crystal; case; functional; remark; result
amorphous SiO2 with 4.1 OH per nm²; "tricarbonyl(2,3-dimethylbutadiene)ruthenium adsorbed on a full inhibitor layer of bis(dimethylamino)dimethylsilane (bound by SiMe2(NMe2)2 + H* → SiC4H12N* + C2H7N; 2.1 per nm²), 1.45 nm² cell, gas at 10 Pa"; transition-state theory on ωB97M-V//r²SCAN+rVV10; "not checked against measurements; one patch of a glass that a learned potential made; the slab has a lower form; with estimated vibrations"; log10 of the equilibrium site occupancy (fraction of sites) by the intact molecule at 250 °C, neglecting reactions -7.6
non-crystalline Si₃N₄ with 4.3 surface NH₂ and 4.3 surface NH per square nanometer; "WCl5 adsorbed on a full inhibitor layer of acetylacetone (enol) (bound by Hacac + NH2* → C5H7O2* + NH3; 3.4 per nm²), lateral cell area 1.16 nm², under 10 Pa of gas"; transition-state theory on r²SCAN+rVV10; "not checked against measurements; one patch of a glass that a learned potential made; the slab has a lower form; with estimated vibrations"; log10 of the equilibrium site occupancy (fraction of sites) by the intact molecule at 400 °C, neglecting reactions -2.3